1. Lu2O4 [C2/m, monoclinic]: r2SCAN hole effective mass perpendicular to the bc plane 1.2 m_e, m_h* along b 2.6 m_e, m_h* along c 5.7 m_e
2. BaCuF5 [C2/m, monoclinic]: r2SCAN m_h* at 18° from [101] 6.0 m_e, m_h* at 7° from [10−1] 41 m_e